{"formula": "LuTaS4", "sg": "C2/c", "case": "+1.5% uniaxial strain along [001], other dimensions held", "xc": "r2SCAN meta-GGA", "remark": "without LO-TO splitting", "maximum zone-center phonon frequency (no LO-TO splitting) [1/cm]": 433}